DFT results

Calculations on KZrSe2F (010) (P2_1/m) (5.7 Å thick film) with HSE06 yield an E_vac − E_CBM of 3.7 eV.
With HSE06, we obtain for InGa3AlP5 (100) (Imm2) (7.8 Å thick film) an E_vac − E_CBM of 4.0 eV.
With HSE03, we obtain for the (100) surface of In5Cl3I2 (C2/m) (12.7 Å film) an E_vac − E_CBM of 3.1 eV.
Calculations on In4GaPAs4 (010) (Cm) (8.4 Å thick film) with r2SCAN yield an E_vac − E_CBM of 3.9 eV.
Calculations on Rb2YScS4 (11-20) (P-3m1) (7.8 Å thick film) with LDA yield an E_vac − E_CBM of 2.4 eV.
With HISS, we obtain for Ga5NP3As (11-20) (R3m) (7.5 Å thick film) an E_vac − E_CBM of 3.7 eV.
With HSE06, we obtain for ZnMoN2 (11-20) (P6_3/mmc) (7.2 Å thick film) an E_vac − E_CBM of 3.5 eV.
With rVV10, we obtain for a freestanding sheet of HfZrS2Se2 (Cm) (2L) an E_vac − E_CBM of 5.2 eV.